DFT results

Calculations on an N atom (bonded to 2 C and Hf, and to Hf of the surface; one of 2 alike) of intact adsorbed Hf(NEtMe)4 on pristine monoclinic HfO2(-111) (adsorption density 0.76 nm⁻²) with HSE06 ΔSCF on r²SCAN+rVV10 geometries (remark: its lab check passed, but had no case like this) yield a N 1s binding energy (referenced to the vacuum level of the adsorbate-free surface, calibrated to one measured line) of 402.78 eV. With r²SCAN+rVV10, we obtain for the band of the symmetric Si-Cl stretch of Cl bonded to Si (mixed with the motion of the slab's own bonds; skeletal bend at Si bonded to three Cl and O; one mode per cell) at the reacting site after the step O-H* + Si(nPr)Cl3 → O-SiCl3* + C3H8 on SiO2(101) (α-cristobalite, 4.9 single silanols/nm²) (cell area 1.6 nm²) (remark: the product may have lower forms; less sure, as it couples to atoms that were held) a participation of the named motion in the band of 60 %. With transition-state theory on ωB97M-V//r²SCAN+rVV10, we obtain for the ligand transfer F* + SOCl2 → Cl* + SOFCl, which hands Cl to a top Hf atom (originally bonded to 6 F) on (100) HfF4 surface (1.52 nm² surface cell) (remark: r2SCAN+rVV10 missed its lab check on barriers; a higher saddle may lie on the way; a lower path may exist; the products lie above the transition state) a log10(rate/s⁻¹) per free site, from the gas at 1 Torr and 250 °C of 0.0, a log10(rate/s⁻¹) per free site, from the gas at 1 Torr and 350 °C of 0.1, a log10 of the first-order rate constant in s⁻¹ for reaction of the adsorbed reactant at 150 °C of -2.2, a log10 of the first-order rate constant in s⁻¹ for reaction of the adsorbed reactant at 250 °C of 0.8 and a log10 of the first-order rate constant in s⁻¹ for reaction of the adsorbed reactant at 350 °C of 2.8. Calculations on HfCl4 adsorbed on a full inhibitor layer of trimethoxy(propyl)silane (bound by Si(nPr)(OMe)3 → SiC6H15O3* + ½ H2; 1.9 per nm²), less one molecule per cell, on clean Ru(0001) (1.57 nm² supercell) with r²SCAN+rVV10 (remark: not checked against measurements) yield an energy change on adsorption of the intact molecule (negative if bound) of -3.30 eV. Calculations on Mn impurity in TaSi2 in P6_222 (rich conditions defined by equilibrium with the elemental solids or by vacancy formation energies falling to zero, other intermetallic or compound phases disregarded) with PBEsol on r²SCAN geometries (remark: not checked against measurements) yield an equilibrium activation energy for diffusion by the interstitial mechanism, relative to its most stable site (Ta-rich limit) of 3.72 eV and an equilibrium activation energy for diffusion by the interstitial mechanism, relative to its most stable site (Si-rich limit) of 4.74 eV. With a collision-limit estimate on CCSD(T)//PBE0-D3(BJ), we obtain for the gas-phase reaction Sr(Me-amd)2 → Sr(Me-amd) + Me-amd (Me-amd: N,N'-dimethylacetamidinato) (remark: not checked against measurements; the program warned about an electronic state) an upper bound on log10(k∞/s⁻¹) at 200 °C of -26.4, an upper bound on log10(k∞/s⁻¹) at 300 °C of -18.3 and an upper bound on log10(k∞/s⁻¹) at 400 °C of -12.6. With DD-r²SCAN, we obtain for the O–vacancy complex (O(N)–V(Al)) in wurtzite AlN in P6_3mc (most favourable atomic arrangement for each defect charge) (remark: not checked against measurements) a lowest eigenvalue of the elastic dipole tensor in charge state -2, with the Fermi level at the VBM (positive for lattice expansion) of -10.4 eV, an elastic dipole tensor, middle principal component, q = -2, EF at VBM, positive if the defect expands the lattice of 13.1 eV and a largest principal value of the elastic dipole tensor in charge state -2 with the Fermi level at the VBM (positive for lattice expansion) of 14.9 eV. With PBEsol + harmonic transition-state theory on rescaled r²SCAN geometries and vibrations, we obtain for diffusion of interstitial F in TiSi2 in Cmcm (fastest direction: [001]) (remark: not checked against measurements; most of the impurity would be trapped at vacancies, so a measured diffusivity would be lower) a common logarithm of the diffusion constant in m² s⁻¹ at 100 °C of -11.8, a common logarithm of the diffusion constant in m² s⁻¹ at 400 °C of -9.5, a common logarithm of the diffusion constant in m² s⁻¹ at 800 °C of -8.5, a diffusion activation energy Q (from the slope of the Arrhenius plot at 400 °C) of 0.37 eV and a common logarithm of the diffusion frequency factor D₀ in m²/s at 400 °C of -6.7. Calculations on an In atom (neighbours O at 2.07, 2.11, 2.12 and 2.29 Å; H at 2.40 Å; nearest metal Zn at 2.90 Å; 1.94 Å from the defect) at an O vacancy holding one H (charge 0; as H on metal; the missing O was bonded to 2 In, 1 Ga and 1 Zn; nearest metals Zn at 1.9 Å, In at 1.9 Å, Zn at 2.7 Å, In at 2.7 Å and In at 3.5 Å) in a-InGaZnO (In:Ga:Zn = 4:1:1) with HSE06 on r²SCAN geometries (remark: not checked against measurements; a learned potential made the glass; it may ionize in a larger cell; this method's Ga and In couplings were 30 to 70% too small in two measured radicals; the isotropic part lacks core polarization; this form is never the stable one in HSE06) yield an isotropic ¹¹⁵In HFCC of 1728 MHz, a weakest principal hyperfine coupling to the indium-115 nucleus of 1669 MHz, an intermediate-magnitude principal value of the ¹¹⁵In hyperfine tensor of 1671 MHz and a ¹¹⁵In hyperfine interaction along the principal axis of strongest coupling of 1844 MHz. Calculations on an isolated system of one neutral magnesium atom and one neutral argon atom (energetically most favorable electronic state identified) with scalar-relativistic r²SCAN yield a gap from the lowest to the next electron configuration found with the atoms 0.7 Å apart of 0.50 eV, a gap from the lowest to the next electron configuration found with the atoms 0.8 Å apart of 0.88 eV and a gap from the lowest to the next electron configuration found with the atoms 0.9 Å apart of 0.96 eV. Calculations on Ca substituting for Si in 4H-SiC (Si_k site, net magnetic moment 1 μB when the charge is -1 and 0 μB when it is -2) with HISS (remark: such values missed their lab check) yield a photon energy of vertical emission on electron capture at charge -1, if radiative of 1.29 eV, a vertical photoionisation energy for electron release from charge state -2 of 2.32 eV, an Eem for hole capture at q = -2 (vertical, if radiative) of 1.36 eV and a vertical optical ionization energy, hole to the valence band, initial charge state -1 of 2.39 eV. Calculations on an O atom (bonded to 4 In; 3.52 Å from the defect) at an O vacancy holding two H (charge +2; as one H on metal and a hydroxyl; the missing O was bonded to 2 In and 2 Zn; nearest metals Zn at 1.8 Å, In at 2.1 Å, In at 2.4 Å, Zn at 3.0 Å and Ga at 3.4 Å) in a-InGaZnO (In:Ga:Zn = 1:1:2) with LAK on r²SCAN geometries (remark: such values missed their lab check; a learned potential made the glass) yield an oxygen-17 quadrupolar coupling C_Q of -1.78 MHz. With ωB97M-V/SMD//B3LYP-D4, we obtain for the aqueous Si–Ge oxidation reaction between H2SO5 and the SiH2(GeH3)–GeH3 molecular cluster model of SiGe (3 more explicit waters, c(etchant) = 1 mol/L, etchant preassembled, oxidation in one step) (remark: this method missed its lab check; ωB97M-V's barriers for Ge and SiGe are far above those from measured etch rates) a gas-phase electronic energy term in the Gibbs free energy barrier ΔG‡ at 25 °C of 77.0 kJ mol⁻¹, an implicit solvation contribution to the free energy barrier at 25 °C of 12.7 kJ mol⁻¹, a ZPE correction to the activation free energy at 25 °C of -2.6 kJ mol⁻¹, a ΔH_therm contribution to ΔG‡(25 °C) of 3.1 kJ mol⁻¹ and an entropy correction (-TΔS) to the Gibbs activation energy at 25 °C of 46.6 kJ mol⁻¹. Calculations on an O atom (bonded to 4 Zn; 3.45 Å from the defect) at an O vacancy holding one H (charge -1; as H on metal; the missing O was bonded to 1 In and 3 Zn; nearest metals Zn at 1.9 Å, Zn at 2.0 Å, Zn at 2.1 Å, In at 2.1 Å and Zn at 3.0 Å) in amorphous In-Zn oxide (In:Zn = 1:3) with r2SCAN meta-GGA (remark: not checked against measurements; a learned potential made the glass; it may ionize in a larger cell; metals trap two of the electrons, and in HSE06 such forms are almost never as stable as charge +1; without the cell's charged background, about 0.2 eV higher per unit of positive charge; with the core hole its sign may differ) yield an O 1s binding energy shift without final-state effects, relative to the O average in the defect-free film of -0.22 eV and an initial-state chemical shift of the O 1s XPS binding energy from the same atom's defect-free value of -0.14 eV. With HSE06 hybrid DFT, we obtain for the C–H complex (C(O)–H(i)) in sapphire (Al2O3) (most favourable atomic arrangement for each defect charge) (remark: not checked against measurements) a relaxation volume of the defect with charge -1, electron chemical potential at the VBM of 8.1 Å3, a defect relaxation volume in charge state -1 at EF = E_CBM of -0.1 Å3, a rate of change of the formation energy with equibiaxial tensile strain in (001), charge -1, Fermi level at the top of the valence band of -269 meV/%, a minimum ∂E_form/∂ε over orientations, uniaxial tension along [100] with lateral relaxation, charge state -1, Fermi level at Ev of -99 meV/% and a max. dE_f/dε over orientations (uniaxial stress ∥ [100], tensile ε > 0, q = -1, EF = E_VBM) of -90 meV/%. Calculations on I4/mmm Pt2Si(112) with 8.1 O atoms per nm², deposited at random and annealed (average of 2 samples, 137 Å² surface supercell) with r2SCAN meta-GGA (remark: not checked against measurements) yield a share of surface-reflected electrons that conserve k∥ of 0.38 and a R_inter (fraction of electrons reflected into another band) of 0.38. With ωB97M-V/SMD//B3LYP-D4 with no outer waters, we obtain for [WF5(H2O)](aq) (six-coordinate octahedral, total spin 1/2) a smallest WBI between W and a bonded F atom of 0.66, a maximum W–F bond order (Wiberg) of 0.79 and a W–O(water) Wiberg bond order of 0.44. Calculations on the reaction Hf(N(CH3)2)(NH2)* + H* → Hf(NH2)* + HN(CH3)2* on Hf/N-terminated HfN(100) with r²SCAN+rVV10//rev-vdW-DF2 (remark: the same calculation in rev-vdW-DF2 missed its lab check; the program warned about an electronic state; the saddle is only one stage's, and another may be higher; DFT didn't follow the whole path) yield an activation energy relative to the separately adsorbed reactants of 2.91 eV. Calculations on tricarbonyl(trimethylenemethane)ruthenium adsorbed on a full inhibitor layer of benzotriazole (bound by benzotriazole + NH2* → C6H4N3* + NH3; 3.4 per nm²), less one molecule per cell, on amorphous Si3N4 surface with 4.3 NH2 nm⁻² and 4.3 NH nm⁻² (at a gas pressure of 10 Pa, in a 1.16 nm² simulation cell) with transition-state theory on r²SCAN+rVV10 (remark: not checked against measurements; one patch of a glass that a learned potential made; the slab has a lower form; with estimated vibrations) yield a log10 θ_mol,eq (fractional, non-reactive) at 250 °C of -7.4. Calculations on dissociative electron ionisation of an isolated SiCl2(SH) molecule into SiCl2⁺, neutral SH and 2 outgoing electrons with B2GP-PLYP-D3(BJ)//ωB97X-D3(BJ) (remark: not checked against measurements) yield a thermochemical threshold Eth(0 K) of 11.53 eV. Calculations on a Zn atom (with a share of the trapped electrons; neighbours O at 2.05, 2.16, 2.17 and 2.24 Å; nearest metal Ga at 2.58 Å; 1.93 Å from the defect) at an O vacancy (charge 0; the missing O was bonded to 2 Ga and 1 Zn; nearest metals Ga at 1.3 Å, Zn at 1.9 Å, Ga at 2.5 Å, Ga at 3.1 Å and Zn at 3.4 Å) in InGaZnO4 in the amorphous state with HSE06 on r²SCAN geometries (remark: such values missed their lab check; a learned potential made the glass) yield a ⁶⁷Zn NQCC (C_Q) of -15.6 MHz and an EFG tensor asymmetry of 0.69. With ωB97M-V//r²SCAN+rVV10, we obtain for the reaction [C2H5O]* + Ru(tmm)(CO)3 → [C2H5O]Ru(tmm)(CO)2* + CO (Ru(tmm)(CO)3 = tricarbonyl(trimethylenemethane)ruthenium) at a full inhibitor layer of ethanol (bound by EtOH + OH* → C2H5O* + H2O; 4.1 per nm²) on a-TiO2 (4.1 OH/nm²) (1.46 nm² supercell) (remark: not checked against measurements; one patch of a glass that a learned potential made; the separated products may be too high) a ΔE, separated reactants → separated products of 0.49 eV. With r²SCAN + Boltzmann transport with a constant mean free path, we obtain for Zr3Al4C6 in R-3m (DFT-r2SCAN optimised crystal structure) (remark: this method missed its lab check; may not be converged; so anisotropic that a polycrystal's value can lie far from the mean) a single-band carrier concentration at 295 K from the absolute value of the mean RH of 0.624 ×10²² cm⁻³ and a Hall-effect mobility at 295 K per nm of carrier mean free path of 2.65 cm²/Vs. With rev-vdW-DF2, we obtain for acac(ads) → CH3C(O)CC(CH3)O(ads) + H(ads) on RhAl(110) with mixed Al/Rh termination (acac: acetylacetonate) a C-H separation at the saddle point for the dissociating bond of 1.57 angstrom, an abs(ν_imag) at the TS, rigid slab of 894 cm-1, a Q_ads^TS (Bader, net) of -1.19 e and a ΔZPE‡ (forward) of -0.13 eV.